- L12 Pt3Sn (space group Pm-3m): r2SCAN meta-GGA density of states within about 0.2 eV of the Fermi level 0.275 states/eV per atom, mean Fermi velocity 3.127 10⁵ m/s
- TaW₂MoS₈ (space group Pmm2): PBE+D3(BJ) energy of formation -1.01 eV per atom